Simulation summary

Within PBEsol ΔSCF on HSE06 geometries, a Si atom (bonded to 4 N at 1.67 to 1.86 Å; 1.7 Å from the defect's centre; 1.5 Å into the amorphous Si3N4 from the interface) at an N dangling bond (backed by two Si) (charge 0; spin moment 1 μB; 0.8 Å into the amorphous Si3N4 from the interface) in a stack of Si3N4/Si(111) stack (remark: atoms' shifts narrowly missed their lab check; one small model of the interface; the mean of any spin-split line; not converged with the cell's size; includes a move of the unpaired electrons, which photoemission may not show; the frozen core made Si's shifts 12% too large in test molecules) is found to have a defect-induced shift in the Si 2p binding energy of the same atom of -0.78 eV.
outdiffusion of fluorine at the CoSi2(111) surface with Si termination (5 F adatoms per cell (10.1 per nm²), the least tightly bound one going from its lowest-energy absorbed state 2.58–5.16 Å deep to the lowest-energy one up to 2.58 Å deep, the rest staying on the surface) was studied in r²SCAN+rVV10 + harmonic transition-state theory on rescaled rev-vdW-DF2 geometries and vibrations (remark: not checked against measurements; the thin clean slab is slightly more stable with its upper planes slid), where its rate constant at 200 °C expressed as log₁₀(k/s⁻¹) equals 6.4, its rate constant at 300 °C expressed as log₁₀(k/s⁻¹) equals 7.5 and its rate constant at 400 °C expressed as log₁₀(k/s⁻¹) equals 8.3.
Within transition-state theory on ωB97M(2)//PBE0-D3(BJ), the gas-phase reaction TiCp(NMe2)3 + H2O → Ti(NMe2)3(OH) + CpH (remark: not checked against measurements; the barrier from the reactants' complex may be much higher) is found to have a common logarithm of the pseudo-unimolecular rate constant in s⁻¹ at 200 °C with the co-reactant at 100 Pa of -8.9, a common logarithm of the pseudo-unimolecular rate constant in s⁻¹ at 300 °C with the co-reactant at 100 Pa of -7.0 and a common logarithm of the pseudo-unimolecular rate constant in s⁻¹ at 400 °C with the co-reactant at 100 Pa of -5.6.
Within r2SCAN meta-GGA, the K_Al defect in wurtzite AlN (minimum-energy configuration at every charge state) (remark: not checked against measurements) is found to have a relaxation volume for q = -2, EF at the VBM of 17.2 Å3, a relaxation volume in charge state -2 with the Fermi level at the conduction band minimum of 3.7 Å3, a slope of defect formation energy vs. (001) biaxial tensile strain, charge state -2, Fermi level at VBM of -577 meV/% and a formation energy strain slope, uniaxial tension ∥ [100], q = -2, EF − E_VBM = 0 of -206 meV/%.
Within rev-vdW-DF2, Ta(NH2) adsorbed on N-terminated ε-TaN(10-11) (remark: this method missed its lab check) is found to have a formation energy w.r.t. Ta(s) + NH3(g) + H2(g) of -0.56 eV.
An O atom (bonded to 3 In and 1 Ga at 1.89 to 2.30 Å) in amorphous phase of InGaZnO4 (3 K/ps quench) (quenched structure 5, no defects) was studied in HSE06 on r²SCAN geometries (remark: such values missed their lab check; a learned potential made the glass), where its electric quadrupole coupling constant C_Q of the O-17 nucleus equals -2.09 MHz.
the hydrolysis of the Ge-H bond of GeH(SiH3)F-H (SiGe cluster model) in water (3 additional explicit water molecules, pure water, associative mechanism) was studied in ωB97M-V/C-PCM//B3LYP-D4 (remark: this method missed its lab check; no saddle was found, so a constrained structure stands in for it), where its activation free energy from the separated reactants to the first transition state (Ge–O bond formation) at 25 °C equals 27.0 kJ/mol.
Tetrakis(dimethylamido)hafnium adsorbed on a full inhibitor layer of 1,3-diisopropylimidazol-2-ylidene (bound by IiPr → C9H15N2* + ½ H2; 1.3 per nm²), less one molecule per cell, on bare W(110) (1.48 nm² cell, gas at 10 Pa) was studied in transition-state theory on optB88-vdW//r²SCAN+rVV10 (remark: not checked against measurements; its electronic state is in doubt; with estimated vibrations), where its log10 θeq of the intact molecule at 250 °C, neglecting reactions equals 0.0.
The reaction N(surface) + 3 HCl(g) → 3 Cl(surface) + NH3(g) on initially bare TiN(100), after replacing 5.6 N per nm² by 3 Cl each (surface unit cell of 0.71 nm²) was studied in rev-vdW-DF2//r²SCAN+rVV10 (remark: not checked against measurements; a rebuilt layer, which a real surface needn't reach), where its average ΔE of reaction over the coverage range from zero to the present coverage equals -1.85 eV and its ΔEr averaged over the coverage interval starting at 2.8 nm⁻² and ending at this coverage equals -0.88 eV.
gaseous Al(OtBu)3 was studied in PBE0-D3(BJ), where its Al-O bond distance, center to ligand equals 1.683 Å, its intrinsic atomic orbital charge on the central Al equals 1.41 e and its Bader charge of the central Al atom equals 2.52 e.
The reaction Ru(tmm)(CO)3 → Ru(tmm)(CO)2* + CO* (Ru(tmm)(CO)3 = tricarbonyl(trimethylenemethane)ruthenium) at a full inhibitor layer of 2,2,6,6-tetramethyl-3,5-heptanedione (enol) (bound by Hthd → C11H19O2* + ½ H2; 1.9 per nm²), less one molecule per cell, on clean Ru(0001) (A = 1.57 nm², P = 10 Pa) was studied in transition-state theory on r²SCAN+rVV10 (remark: not checked against measurements; the inhibitors move aside, over an unknown barrier; with estimated vibrations), where its log10 of the site-normalised net rate (s⁻¹) at 150 °C, parallel reactions not considered equals 4.2, its log10 of the site-normalised net rate (s⁻¹) at 250 °C, parallel reactions not considered equals 4.2 and its log10 of the site-normalised net rate (s⁻¹) at 350 °C, parallel reactions not considered equals 4.1.
The reaction O-H* + Ru(tmm)(CO)3 → O-Ru(CO)3(tmm·H)* (Ru(tmm)(CO)3 = tricarbonyl(trimethylenemethane)ruthenium) at a full inhibitor layer of trimethoxy(propyl)silane (bound by Si(nPr)(OMe)3 + H* → SiC5H13O2* + CH4O; 2.5 per nm²) on amorphous HfO2 with 6.7 OH per 100 Å² of surface (A = 1.19 nm², P = 10 Pa) was studied in transition-state theory on ωB97M-V//r²SCAN+rVV10 (remark: not checked against measurements; from a constrained structure, not a true saddle; one patch of a glass that a learned potential made; the final products' energy is unknown; with estimated vibrations), where its log10 of the site-normalised net rate (s⁻¹) at 150 °C, parallel reactions not considered equals -44.7, its log10 of the site-normalised net rate (s⁻¹) at 250 °C, parallel reactions not considered equals -36.5 and its log10 of the site-normalised net rate (s⁻¹) at 350 °C, parallel reactions not considered equals -30.9.
wurtzite-type ZnO with magnesium substituted on 8.33% of the cation sites (no applied stress, one quasirandom Zn44Mg4O48 supercell, single-domain homogeneous reversal by way of the h-BN-type structure) was studied in r2SCAN meta-GGA (remark: the same calculation in r2SCAN+rVV10 missed its lab check; real films switch at far lower fields), where its intrinsic coercive field from the maximum slope of the switching path, forward equals 17.6 MV/cm and its theoretical intrinsic coercivity from the steepest slope of the polarization-reversal path, backward equals 17.5 MV/cm.
Ge_Zn-H complex near the a-HfO2/a-InGaZn4O7 interface (2.3 angstroms inside the InGaZn4O7 (amorphous) from interface 1) was studied in HISS (remark: one site in one model; not checked against measurements), where its energy released on binding a free H atom, with the Fermi level at the valence-band maximum of amorphous InGaZn4O7 equals 6.03 eV, its binding energy with respect to atomic H (positive = exothermic binding) at EF = EV + Eg/2 of amorphous InGaZn4O7 equals 4.33 eV and its dissociation energy for release of a free H atom, EF = E_CBM of a-InGaZn4O7 equals 2.63 eV.
Si-adsorbed fcc Cu(100), 1 Si atom per simulation cell (surface unit cell of area 102 Å²) was studied in r²SCAN + Boltzmann transport (remark: this method missed its lab check), where its diffusivity of surface scattering, 1 - p (0 if perfectly specular) equals 0.524, its (ρ_film − ρ0)·t/2 for a thick film with two identical surfaces equals 5.99 μΩ cm nm, its cross section for diffuse scattering per defect equals 53.0 Å² and its defect-induced increase in the resistivity-thickness product, scaled to a defect density of 1 nm⁻² equals 6.05 μΩ cm nm.
the reaction RhCp(CO)2* → Rh(cyclo[CCHCHCHCH])(CO)2* + H* on Rh(111) precovered with 5.7 NH per nm² (1.57 nm² surface supercell) was studied in harmonic transition-state theory on r²SCAN+rVV10//rev-vdW-DF2 (remark: the same calculation in rev-vdW-DF2 missed its lab check on clean surfaces' barriers; the slab's lower magnetic state isn't used; may be too fast, as any rise to the separated fragments isn't counted), where its log10 of the forward rate constant in s⁻¹ at 200 °C equals 1.3, its log10 of the forward rate constant in s⁻¹ at 300 °C equals 3.3, its log10 of the forward rate constant in s⁻¹ at 400 °C equals 4.7 and its log10 of the reactive sticking coefficient at 300 °C, neglecting site blocking by the layer equals 0.0.